{"formula": "c-boron nitride", "case": "B vacancy paired with H in an interstitial position, charge 0, spin 1, about C3v symmetry, nucleus: N with 4 B at 1.56 to 1.58 Å, 2.46 Å from the atom with the most spin, mean of 6 alike", "xc": "HSE", "isotropic ¹⁴N hfcc [MHz]": 3.01, "¹⁴N dipolar HFCC A_dip (A∥ = A_iso + 2A_dip) [MHz]": 1.23, "¹⁴N NQCC [MHz]": 0.21, "nuclear quadrupole coupling asymmetry η": 0.08, "net unpaired spin inside the atomic Voronoi polyhedron [electrons]": 0.038, "s-projected spin magnetization within the atom's PAW sphere [electrons]": 0.003}
{"formula": "gallium nitride (GaN)", "case": "Ca at the Ga position, charge 0, spin 1/2, about Cs symmetry, nucleus: N with 3 Ga at 1.96 to 1.98 Å and 1 Ca at 2.26 Å, with the most spin", "xc": "HSE", "isotropic ¹⁴N hfcc [MHz]": 28.0, "¹⁴N dipolar HFCC A_dip (A∥ = A_iso + 2A_dip) [MHz]": 36.0, "¹⁴N NQCC [MHz]": 3.99, "nuclear quadrupole coupling asymmetry η": 0.02, "net unpaired spin inside the atomic Voronoi polyhedron [electrons]": 0.766, "s-projected spin magnetization within the atom's PAW sphere [electrons]": 0.020}
{"formula": "aluminum nitride (AlN)", "case": "Mg at the Al position paired with an Al vacancy, charge 0, spin 1, about Cs symmetry, nucleus: N with 3 Al at 1.88 to 1.90 Å, 3.56 Å from the atom with the most spin, mean of 2 alike", "xc": "HSE", "remark": "the ground state is unsure; may be spin-contaminated", "isotropic ¹⁴N hfcc [MHz]": 12.9, "¹⁴N dipolar HFCC A_dip (A∥ = A_iso + 2A_dip) [MHz]": 18.9, "¹⁴N NQCC [MHz]": 5.82, "nuclear quadrupole coupling asymmetry η": 0.02, "net unpaired spin inside the atomic Voronoi polyhedron [electrons]": 0.848, "s-projected spin magnetization within the atom's PAW sphere [electrons]": 0.020}
{"formula": "bixbyite indium oxide", "sg": "Ia3̄", "case": "N at the O position paired with Ti at the In position, charge +1, spin 1/2, on the In site with 6 O at a mean 2.19 Å, about C1 symmetry, nucleus: N with 1 Ti at 2.02 Å and 3 In at 2.21 to 2.50 Å, part of the defect and with the most spin", "xc": "HSE", "remark": "this charge is never the stable one", "isotropic ¹⁴N hfcc [MHz]": 23.0, "¹⁴N dipolar HFCC A_dip (A∥ = A_iso + 2A_dip) [MHz]": 36.0, "¹⁴N NQCC [MHz]": 4.97, "nuclear quadrupole coupling asymmetry η": 0.07, "net unpaired spin inside the atomic Voronoi polyhedron [electrons]": 0.822, "s-projected spin magnetization within the atom's PAW sphere [electrons]": 0.019}
{"formula": "β-Si3N4", "sg": "P63/m", "case": "Hg on Si's site, charge -1, spin 1/2, about Cs symmetry, nucleus: N with 2 Si at 1.65 to 1.66 Å and 1 Hg at 2.07 Å, 3.39 Å from the atom with the most spin, mean of 2 alike", "xc": "DD-PBE0 on HSE06 geometries", "isotropic ¹⁴N hfcc [MHz]": 2.50, "¹⁴N dipolar HFCC A_dip (A∥ = A_iso + 2A_dip) [MHz]": 3.18, "¹⁴N NQCC [MHz]": -1.75, "net unpaired spin inside the atomic Voronoi polyhedron [electrons]": 0.054}
{"formula": "zircon (ZrSiO₄)", "case": "N at the O position paired with N at the O position, charge +1, spin 1/2, about C1 symmetry, nucleus: N with 1 N at 1.36 Å, 1 Si at 1.78 Å and 1 Zr at 2.16 Å, part of the defect and with the most spin", "xc": "PBEsol on HSE06 geometries", "remark": "a lower, rearranged state exists", "isotropic ¹⁴N hfcc [MHz]": 16.7, "¹⁴N dipolar HFCC A_dip (A∥ = A_iso + 2A_dip) [MHz]": 26.1, "¹⁴N NQCC [MHz]": -3.64, "net unpaired spin inside the atomic Voronoi polyhedron [electrons]": 0.520}
{"formula": "A-lanthanum oxide", "case": "N at the O position paired with Zr at the La position, charge +3, spin 1/2, on the O site with 4 La at a mean 2.39 Å, about C1 symmetry, nucleus: N with 1 O at 1.36 Å, 1 Zr at 2.25 Å and 3 La at 2.57 to 3.26 Å, part of the defect and with the most spin", "xc": "DD-PBE0 on HSE06 geometries", "isotropic ¹⁴N hfcc [MHz]": 22.6, "¹⁴N dipolar HFCC A_dip (A∥ = A_iso + 2A_dip) [MHz]": 33.7, "¹⁴N NQCC [MHz]": -6.58, "net unpaired spin inside the atomic Voronoi polyhedron [electrons]": 0.671}
{"formula": "sinoite (disilicon dinitride oxide)", "case": "B at the Si position paired with N on the O site, charge 0, spin 1, about C1 symmetry, nucleus: N with 1 B at 1.56 Å and 2 Si at 1.72 Å, 2.47 Å from the atom with the most spin", "xc": "PBEsol on HSE06 geometries", "isotropic ¹⁴N hfcc [MHz]": 5.45, "¹⁴N dipolar HFCC A_dip (A∥ = A_iso + 2A_dip) [MHz]": 3.05, "¹⁴N NQCC [MHz]": -1.73, "net unpaired spin inside the atomic Voronoi polyhedron [electrons]": 0.120}
{"formula": "indium phosphide (InP)", "case": "N at the P position paired with a P vacancy, charge 0, spin 1/2, about C1 symmetry, nucleus: N with 4 In at 2.22 to 2.25 Å, part of the defect, 2.25 Å from the atom with the most spin", "xc": "r2SCAN on HSE06 geometries", "remark": "this charge is never the stable one; in a test radical the isotropic part was over 25% off the all-electron value", "isotropic ¹⁴N hfcc [MHz]": 46.6, "¹⁴N dipolar HFCC A_dip (A∥ = A_iso + 2A_dip) [MHz]": 3.47}